Computed values

| compound | functional | result |
|---|---|---|
| (001) Si/SiO$_2$ interface (model B) with boron diffusing along Si³⁺-Si³⁺-O (entry #2, Si-Si = 2.26 Å, Si-O-Si = 125°) | HSE06 (VASP, on relaxed structures, arrangements: 8, force limit: 0.015, mesh: 3) | formation energy with respect to the atom in crystalline silicon 4.13 eV |
| P migration along Si³⁺–NH–Si³⁺ (NH substituting for O) in model G of the Si(110)/SiO$_2$ interface (crossing 4, Si–O–Si angle 125°) | HSE06 (VASP, on a learned potential's structure, mesh: 2) | formation energy with respect to the atom in crystalline silicon 4.44 eV |
| calcium diffusion step along an O-Si⁴⁺-O unit in +2.0%-strained amorphous SiO$_2$ (structure A, around site 110, 150° and 144° Si-O-Si bridges) | PET-MAD (a learned potential) | formation energy with respect to the atom in crystalline silicon -3.84 eV; E$_m$ 3.03 eV |
| silicon atom jump along Si(0)-Si(III)-O at the interface between Si(001) and SiO$_2$ (model A, entry 14, with Si-Si distance 2.34 Å and Si-O-Si angle 138°) | hybrid DFT (HSE06) | formation energy with respect to the atom in crystalline silicon 4.05 eV |
| Se hopping along Si⁴⁺-N(for O)-Si⁴⁺ in amorphous SiO2, model B (across 1: Si-O-Si 114°) at -2.1% strain | hybrid DFT (HSE06) | formation energy with respect to the atom in crystalline silicon -0.73 eV; site energy difference (final site minus initial site) -0.140 eV; E$_m$ 0.62 eV |
| Si(0)-Si(III)-O hop of C at the interface between (110)-oriented silicon and SiO$_2$ (structural model G, entry 17, 2.33 Å Si-Si bond, 136° Si-O-Si angle) | HSE06 (VASP, on relaxed structures, repeats: 1x2x1) | formation energy with respect to the atom in crystalline silicon 0.59 eV |
| H migration along P–Si⁴⁺–O (P substituting for O) in amorphous SiO$_2$ (model E, around site 40, Si–O–Si angles 123° and 119°) | hybrid DFT (HSE06) | formation energy with respect to the atom in crystalline silicon -3.14 eV; site energy difference (final site minus initial site) 1.87 eV; E$_m$ 2.27 eV |
| S hopping along Si¹⁺-O-Si⁴⁺ at a Si(110)/SiO2 interface, model C (across 10: Si-O-Si 135°) | hybrid DFT (HSE06) | formation energy with respect to the atom in crystalline silicon 0.9 eV; site energy difference (final site minus initial site) 0.270 eV; E$_m$ 0.87 eV |